DFT results

ordered In0.75Al0.25As(11-20) surface (P3m1, #156), 4.2 Å film; r2SCAN meta-GGA; electron affinity: 3.51 eV
Mn12Ge5 (manganese germanide) (R32, #155), neutral germanium vacancy (VGe) (11-fold site), 34-atom cell, Mn-rich; r2SCAN meta-GGA; formation energy: 1.04 eV
Ag2CuAsS4 (I-4, #82), silver-site mercury (HgAg) (site 1 of 2), 1 in 8; r2SCAN meta-GGA; a-axis length: 5.715 angstrom; cell length c: 10.42 angstrom; average of the 4 shortest interatomic distances from the doping site: 2.576 angstrom; change in average atomic volume: 1.383 %
ordered Ga0.75Al0.25P (I212121, #24), aluminum-site germanium (GeAl), 1 in 4; PET-OMat-S (machine-learned potential); energy of substitution: 1.45 eV
Nb2MoNi intermetallic (P4/mmm, #123), (110) surface, 6.8 Å film; r2SCAN+rVV10; N(E) within ~0.2 eV of EF: 0.947 states/eV per atom
Sc2Te3 (Fddd), (001) surface, 6.1 Å film; DFT-LDA; electron affinity: 4.52 eV
SnGe3S2Se2 (Cm), neutral Ge-on-Sn antisite (3-fold site), 32-atom cell; r2SCAN+rVV10; average outward breathing displacement of the defect's nearest neighbours: -0.083 angstrom; maximum displacement of a host atom from its unrelaxed position: 0.102 angstrom
Ba4Bi2S (barium bismuth sulfide) (C2/m, #12), (001) surface, 8.4 Å film; HISS+SOC; theoretical energy band gap: 0.86 eV